{"formula": "orthorhombic TaSn", "sg": "#62", "xc": "DFT (r2SCAN)", "theoretical density [g/cm³]": 11.64, "decomposition energy ΔEd (compound minus competing phases) [meV atom⁻¹]": 246, "cohesive energy per atom [eV/atom]": 5.42, "DOS(EF) [per eV per atom]": 0.50}
{"formula": "triclinic Cu3SF", "sg": "#2", "xc": "r2SCAN+rVV10", "theoretical density [g/cm³]": 5.47, "decomposition energy ΔEd (compound minus competing phases) [meV atom⁻¹]": 126, "cohesive energy per atom [eV/atom]": 3.84}
{"formula": "orthorhombic LiFeAsO4", "sg": "#43", "xc": "r2SCAN+U", "theoretical density [g/cm³]": 3.32}
{"formula": "orthorhombic RbCuPdF5", "sg": "#74", "xc": "r2SCAN+U", "theoretical density [g/cm³]": 4.69, "decomposition energy ΔEd (compound minus competing phases) [meV atom⁻¹]": 15}
{"formula": "monoclinic BaSbS3", "sg": "#14", "xc": "vdW-DF-cx", "theoretical density [g/cm³]": 4.48, "DOS(EF) [per eV per atom]": 0.18}
{"formula": "orthorhombic Co7Pt2B", "sg": "#63", "xc": "DFT (r2SCAN)", "theoretical density [g/cm³]": 11.85, "cohesive energy per atom [eV/atom]": 5.11, "DOS(EF) [per eV per atom]": 0.61}
{"formula": "MnPdAs", "sg": "Pnma", "xc": "DFT (r2SCAN)", "theoretical density [g/cm³]": 8.16, "decomposition energy ΔEd (compound minus competing phases) [meV atom⁻¹]": 30, "cohesive energy per atom [eV/atom]": 3.83, "DOS(EF) [per eV per atom]": 0.25}
{"formula": "SnRuTeO7", "sg": "C2", "xc": "r2SCAN+rVV10", "theoretical density [g/cm³]": 6.77, "cohesive energy per atom [eV/atom]": 4.57}
{"formula": "rhombohedral Hf2PNS", "sg": "#166", "xc": "r2SCAN+rVV10", "theoretical density [g/cm³]": 8.24, "decomposition energy ΔEd (compound minus competing phases) [meV atom⁻¹]": 58, "cohesive energy per atom [eV/atom]": 6.66, "DOS(EF) [per eV per atom]": 0.06}
{"formula": "MoNiIrSi2", "sg": "Pm", "xc": "DFT (r2SCAN)", "theoretical density [g/cm³]": 10.06, "decomposition energy ΔEd (compound minus competing phases) [meV atom⁻¹]": 60, "cohesive energy per atom [eV/atom]": 5.89, "DOS(EF) [per eV per atom]": 0.55}
{"formula": "Mg2ZrCr", "sg": "P4/nmm", "xc": "DFT (r2SCAN)", "theoretical density [g/cm³]": 3.92, "decomposition energy ΔEd (compound minus competing phases) [meV atom⁻¹]": 55, "cohesive energy per atom [eV/atom]": 3.11, "DOS(EF) [per eV per atom]": 0.46}
{"formula": "tetragonal MnNi2Al2", "sg": "#107", "xc": "DFT (r2SCAN)", "theoretical density [g/cm³]": 6.03, "decomposition energy ΔEd (compound minus competing phases) [meV atom⁻¹]": 53, "cohesive energy per atom [eV/atom]": 4.44, "DOS(EF) [per eV per atom]": 0.45}
{"formula": "Ca3Al2As4", "sg": "C2/m", "measured": "Ca3Al2As4 (C2/c): density 3.71 g/cm³ (X-ray density, X-ray diffraction)", "xc": "r2SCAN+rVV10", "theoretical density [g/cm³]": 3.69, "decomposition energy ΔEd (compound minus competing phases) [meV atom⁻¹]": -26, "cohesive energy per atom [eV/atom]": 4.09}
{"formula": "hexagonal LaSc2N3", "sg": "#194", "xc": "DFT (r2SCAN)", "theoretical density [g/cm³]": 4.54, "decomposition energy ΔEd (compound minus competing phases) [meV atom⁻¹]": 316, "cohesive energy per atom [eV/atom]": 6.04, "DOS(EF) [per eV per atom]": 0.04}
{"formula": "Ca3LaAlAs4", "sg": "P-6m2", "xc": "DFT (r2SCAN)", "theoretical density [g/cm³]": 4.03, "decomposition energy ΔEd (compound minus competing phases) [meV atom⁻¹]": 191, "cohesive energy per atom [eV/atom]": 4.01, "DOS(EF) [per eV per atom]": 0.01}
{"formula": "cubic CoO", "sg": "#225", "measured": "density 6.45 g/cm³ (fcc)", "xc": "r2SCAN+U", "theoretical density [g/cm³]": 6.43}
{"formula": "K2Ba3Nb2Re2O13", "sg": "Amm2", "xc": "DFT (r2SCAN)", "theoretical density [g/cm³]": 6.85, "decomposition energy ΔEd (compound minus competing phases) [meV atom⁻¹]": 31, "cohesive energy per atom [eV/atom]": 5.92}
{"formula": "monoclinic Ta7BiP", "sg": "#12", "xc": "r2SCAN+rVV10", "theoretical density [g/cm³]": 15.22, "decomposition energy ΔEd (compound minus competing phases) [meV atom⁻¹]": 26, "cohesive energy per atom [eV/atom]": 7.44, "DOS(EF) [per eV per atom]": 0.62}
{"formula": "TiMoSi2", "sg": "Pmc21", "case": "no spin", "xc": "DFT (r2SCAN)", "theoretical density [g/cm³]": 5.83, "cohesive energy per atom [eV/atom]": 5.49, "DOS(EF) [per eV per atom]": 0.285}
{"formula": "triclinic Hf2GeO2", "sg": "#2", "xc": "DFT (r2SCAN)", "theoretical density [g/cm³]": 10.05, "decomposition energy ΔEd (compound minus competing phases) [meV atom⁻¹]": 117, "cohesive energy per atom [eV/atom]": 6.90, "DOS(EF) [per eV per atom]": 0.10}
{"formula": "β-MoNi4", "xc": "DFT (r2SCAN)", "theoretical density [g/cm³]": 9.70, "cohesive energy per atom [eV/atom]": 4.89, "DOS(EF) [per eV per atom]": 1.064}
{"formula": "Cu2Mn3GaO8", "sg": "P43212", "xc": "r2SCAN+rVV10", "theoretical density [g/cm³]": 5.74, "decomposition energy ΔEd (compound minus competing phases) [meV atom⁻¹]": 20, "cohesive energy per atom [eV/atom]": 4.94}
{"formula": "triclinic MgAuScSiS4", "sg": "#1", "xc": "r2SCAN+rVV10", "theoretical density [g/cm³]": 4.34, "decomposition energy ΔEd (compound minus competing phases) [meV atom⁻¹]": 82, "DOS(EF) [per eV per atom]": 0.01}
{"formula": "orthorhombic BaWF8", "sg": "#51", "xc": "DFT (r2SCAN)", "theoretical density [g/cm³]": 5.96, "decomposition energy ΔEd (compound minus competing phases) [meV atom⁻¹]": -15, "cohesive energy per atom [eV/atom]": 5.00}